Calculated properties

We ran PBEsol on orthorhombic Ni<sub>2</sub>W<sub>7</sub>Fe in Amm2 and found that its mean distance from W to its 8 nearest neighbours is 2.662 Å.